First-principles data

SevenNet-l3i5+D3(BJ) (machine-learned potential) gives C6Br8O4 in P-1 (at 3 GPa) a V/N of 17.9 Å³ per atom.
DFT-r2SCAN gives AuAgIn2 in P3m1 (at 4 GPa) a unit-cell parameter a of 3.121 Å, a c of 9.532 Å, a mass per unit volume of 11.04 g/cm³, a mean distance to the closest neighbouring atom of 2.878 Å, a minimum first-shell distance around In of 2.900 Å and a longest In–neighbour distance in the first coordination sphere of 3.282 Å.
DFT-HSE06 gives As6WO12 in R-3 a mass per unit volume of 4.294 g/cm³, a mean distance to the closest neighbouring atom of 1.801 Å, a unit-cell parameter a of 10.86 Å, a c of 9.383 Å and a ⟨d⟩ from the As site to its 7 NNs of 2.629 Å.
PET-MAD-S 1.6 (machine-learned potential) predicts that Pt4Cu3 in I4/mmm (on the lattice of Au4Cu3) (remark: doubtful: it relaxed to a cell whose proportions differ from the given one's by over 8%) has a GH of 44.48 GPa, an aggregate Young's modulus Y (VRH) of 118.8 GPa, a single-crystal elastic constant C11 of 179.6 GPa, a single-crystal elastic constant C12 of 91.74 GPa, a single-crystal elastic constant C13 of 102.3 GPa and a single-crystal elastic constant C33 of 137.6 GPa.
EV93 predicts that La2MoO6 in I-42m has a median optical transition energy of 7.776 eV.
DFT (LDA) gives TlAuCdS2 in P2/c a lowest Γ-point phonon frequency excluding acoustic modes (imaginary reported as negative) of 32.08 cm⁻¹.
DD-RSH-CAM gives Na5NpO6 in C2/m (+2.25% biaxial strain in the (100) plane) a computed energy band gap of 5.64 eV.
DFT-PBEsol gives Ca2Rh2Zn in Immm a V/N of 19.6 Å³ per atom.
r²SCAN+rVV10 gives Tl2FeSe2 in Ibam (on the lattice of K2FeSe2) a highest spin moment of any atom of 3.407 Bohr magnetons.
DFT-PBEsol predicts that CaInBr3 in Pnma has a computed energy band gap of 2.23 eV.
rVV10 predicts that TiPt2Se3Te3 in P3m1 has a compression modulus of 47 GPa.
DFT-HSE06 predicts that ZrSnO4 in P-421m has a computed energy band gap of 4.53 eV.
DFT-PBEsol gives IrGa2O6 in Pnnm a near-Fermi-level density of states (DOS, window half-width ≈ 0.4 eV) of 0.493 states/eV per atom.
optB88-vdW predicts that Ir8Li3ZnGe4 in I4/mmm (remark: doubtful: it includes the strain energy of another functional's geometry) has a ΔEf of -0.15 eV/atom.
MS0 predicts that Ga4AlP3As2 in Imm2 has a ΔEf of -0.48 eV/atom.
DFT-r2SCAN predicts that Ca4Cd2As2BiSb in Cm has a me* of 0.13 m_e.